Simulation summary

NaTlTiF6 (space group P312)
functional: r²SCAN
hole effective mass in the ab plane: 1.9 m₀
effective hole mass along the crystallographic c axis: 1.1 m₀

BaRuVO6 (space group P312)
functional: r²SCAN
hole effective mass in the ab plane: 3.3 m₀
effective hole mass along the crystallographic c axis: 42 m₀

CuFeV2O7 (space group C2)
functional: r2SCAN+U
hole eff. mass (24° from ab-plane normal): 13 m₀
hole effective mass along the b axis: 14 m₀

BiAuO2 (space group P2_1/m)
functional: r²SCAN
hole effective mass along the b axis: 0.61 m₀
hole effective mass at 8 degrees from the direction perpendicular to the bc plane: 1.0 m₀
hole effective mass at 8° from the c axis: 4.2 m₀

Ca2Sn3O8 (space group P6_3mc)
functional: r²SCAN
hole effective mass in the ab plane: 37 m₀
effective hole mass along the crystallographic c axis: 11 m₀

CuMoO4 (space group P2_1/c)
functional: r²SCAN
hole effective mass along the b axis: 5.8 m₀
effective mass of holes at 2° to the a-axis: 27 m₀
hole eff. mass (2° from ab-plane normal): 43 m₀

Li3Y3HfSe8 (space group R-3m)
functional: r²SCAN
hole effective mass in the ab plane: 1.9 m₀
effective hole mass along the crystallographic c axis: 0.41 m₀

C9H6N2O5 (space group P-1)
functional: r2SCAN+rVV10
hole effective mass at 10° from the c axis: 5.8 m₀
hole mass 15° off [110]: 9.2 m₀
effective mass of holes at 21° to the a-axis: 13 m₀

B2AsP (space group P-4m2)
functional: r²SCAN
hole effective mass in the ab plane: 0.31 m₀
effective hole mass along the crystallographic c axis: 0.30 m₀

K2NaNbO4 (space group I-4)
functional: r²SCAN
hole effective mass in the ab plane: 14 m₀
effective hole mass along the crystallographic c axis: 32 m₀

Ag2GaSbSe4 (space group I-4)
functional: r2SCAN+rVV10
hole effective mass in the ab plane: 0.70 m₀
effective hole mass along the crystallographic c axis: 0.92 m₀

Sr3In2Cl8 (space group C2/m)
functional: r2SCAN+rVV10
hole effective mass at 4 degrees from the direction perpendicular to the bc plane: 2.0 m₀
hole effective mass along the b axis: 4.0 m₀
hole effective mass at 4° from the c axis: 4.0 m₀

Sm3MnAlS7 (space group P6_3)
functional: r²SCAN
hole effective mass in the ab plane: 2.6 m₀
effective hole mass along the crystallographic c axis: 2.2 m₀

ferroelectric perovskite CdTiO3 (space group Pna2_1)
functional: r²SCAN
hole effective mass along the b axis: 1.8 m₀
m_h* (∥ a): 3.0 m₀
effective hole mass along the crystallographic c axis: 4.3 m₀

YScCr2O6 (space group R3)
functional: r2SCAN+U
hole effective mass in the ab plane: 9.7 m₀
effective hole mass along the crystallographic c axis: 41 m₀

KGdSe2 (space group R-3m)
functional: r2SCAN+rVV10
hole effective mass in the ab plane: 0.58 m₀
effective hole mass along the crystallographic c axis: 3.1 m₀

C15H12CrN2O2S2 (space group P-1)
functional: r2SCAN+rVV10
effective mass of holes at 14° to the a-axis: 39 m₀

YAlTe3 (space group Ama2)
functional: r2SCAN+rVV10
m_h* (∥ a): 0.20 m₀
effective hole mass along the crystallographic c axis: 1.0 m₀
hole effective mass along the b axis: 2.7 m₀

Ba2CuWO6 (space group C2/m)
functional: r²SCAN
hole effective mass at 19 degrees from the direction perpendicular to the bc plane: 1.6 m₀
hole effective mass at 19° from the c axis: 6.5 m₀
hole effective mass along the b axis: 9.2 m₀

C12H16CuN2O8 (space group P-1)
functional: r2SCAN+rVV10
hole mass 17° off [110]: 9.6 m₀
effective mass of holes at 16° to the a-axis: 32 m₀

Ba3Sr3Mo2N8 (space group P2_12_12_1)
functional: r²SCAN
m_h* (∥ a): 5.4 m₀
effective hole mass along the crystallographic c axis: 10 m₀
hole effective mass along the b axis: 16 m₀

Cs(BF4)2 (space group C2/m)
functional: r²SCAN
hole effective mass at 10° from the c axis: 14 m₀
hole effective mass along the b axis: 18 m₀

double perovskite Sr2CuWO6
functional: r²SCAN
hole effective mass in the ab plane: 7.0 m₀
effective hole mass along the crystallographic c axis: 0.72 m₀

Ca5Al2P6 (space group Pbam)
functional: r²SCAN
effective hole mass along the crystallographic c axis: 0.24 m₀
hole effective mass along the b axis: 2.4 m₀

SrAl2Si2O8 (space group P-3c1)
functional: r²SCAN
hole effective mass in the ab plane: 5.2 m₀
effective hole mass along the crystallographic c axis: 1.6 m₀

C13H13F3O3S (space group Cc)
functional: r2SCAN+rVV10
effective mass of holes at 2° to the a-axis: 25 m₀
hole effective mass along the b axis: 29 m₀

FrMn(HSO4)(SO4)·2H2O (space group P1)
functional: r2SCAN+U
effective mass of holes at 4° to the a-axis: 2.8 m₀
hole effective mass at 19° from the normal to the ac plane: 28 m₀

AgGaCr2O8·2H2O (space group P-1)
functional: r²SCAN
hole mass 23° off [110]: 7.8 m₀
effective hole mass along a direction 15 degrees from the crystallographic b axis: 13 m₀
hole eff. mass (10° from ab-plane normal): 42 m₀

KGdZnS3 (space group Cmcm)
functional: r2SCAN+rVV10
m_h* (∥ a): 0.44 m₀
hole effective mass along the b axis: 3.2 m₀
effective hole mass along the crystallographic c axis: 7.3 m₀

In(TeO3)F (space group P2_1/c)
functional: r2SCAN+rVV10
hole effective mass at 25° from the c axis: 3.0 m₀
hole effective mass along the b axis: 5.7 m₀
hole effective mass at 25 degrees from the direction perpendicular to the bc plane: 7.8 m₀

defect chalcopyrite ZnAl2Se4
functional: r²SCAN
hole effective mass in the ab plane: 1.2 m₀
effective hole mass along the crystallographic c axis: 1.1 m₀

C4H4ClN3 (space group P21/c)
functional: r2SCAN+rVV10
effective mass of holes at 23° to the a-axis: 5.9 m₀
hole mass 16° off [101]: 13 m₀
hole effective mass along the b axis: 37 m₀